Calculated properties

Compound & Space group & System & Functional & Remark & Result \\
\hline
β-Si3N4 & P63/m & B on Si's site next to C on Si's site, net spin 1 μB at charge 0 and 0 μB at charge -1, in a metastable form at charge -1 & DD-r2SCAN & the pair isn't bound at some charges & generalised configuration coordinate offset ΔQ between the 0 and -1 charge states 1.13 amu^½ Å; maximum ionic displacement between the 0 and -1 charge states 0.12 angstrom \\
AlN & - & Ti$_{Al}$-H$_{i}$ associate, spin state with total moment 0 μB for defect charge +2 and 1 μB for defect charge +1, metastable form of the defect at charge +1 & DD-r2SCAN & one charge is never the lowest (negative U); the pair isn't bound at some charges & generalised configuration coordinate offset ΔQ between the +2 and +1 charge states 1.14 amu^½ Å; maximum ionic displacement between the +2 and +1 charge states 0.10 angstrom \\
Si & - & N$_{Si}$-S$_{Si}$ associate, total magnetic moment 0 μB for q = +1 and 1 μB for q = 0 & DFT-HSE06 & depends on the cell's size & generalised configuration coordinate offset ΔQ between the +1 and 0 charge states 0.46 amu^½ Å; maximum ionic displacement between the +1 and 0 charge states 0.02 angstrom \\
C & #227 & point defect C$_{i}$, spin state with total moment 1 μB for defect charge -1 and 0 μB for defect charge -2, metastable form of the defect at charge -2 & DFT-HSE06 & one charge would lose its carrier to a band & generalised configuration coordinate offset ΔQ between the -1 and -2 charge states 0.44 amu^½ Å; maximum ionic displacement between the -1 and -2 charge states 0.04 angstrom \\